the gas-phase dissociative electron attachment e⁻ + IrCl3(OH) → IrCl3 + OH⁻; r2SCAN-D4//ωB97X-D3(BJ) (remark: not checked against measurements); reaction threshold energy from thermochemistry at 0 K 1.21 eV
V_O+NH near the interface of amorphous HfO2 on amorphous In2O3, 0.0 Å into the a-HfO2 from interface 1; DFT-r2SCAN (remark: one site in one model; a lower structure may be missing; the passivant doesn't stay bonded at the defect; includes a wider rearrangement of the stack; its depth differs with its charge; not checked against measurements); binding energy EB relative to the NH radical in vacuum (electron chemical potential at the VBM of amorphous In2O3, positive means bound) 3.71 eV; BE vs. free NH radical (mid-gap EF in a-In2O3, positive = bound) 2.72 eV
amorphous In-Zn oxide (In:Zn = 5:1), O atom (bonded to 3 In and 1 Zn; 2.52 Å from the defect) at an O vacancy (charge 0; the missing O was bonded to 4 In; nearest metals In at 2.0 Å, In at 2.1 Å, In at 2.3 Å, In at 2.4 Å and In at 3.5 Å); LAK on r2SCAN geometries (remark: such values missed their lab check; a learned potential made the glass; it may ionize in a larger cell); ¹⁷O quadrupolar coupling constant C_Q 2.03 MHz
α-cristobalite SiO2(101) with 4.9 single silanols per nm², band of the Si-O stretch of O bonded to Ga and Si (one mode per cell) at the reacting site after the step O-H* + GaMe3 → O-GaMe2* + CH4, 1.6 nm² cell; rev-vdW-DF2 (remark: not checked against measurements; the product may have lower forms); absolute IR intensity A per cell (E-field perpendicular to the surface) 160 km/mol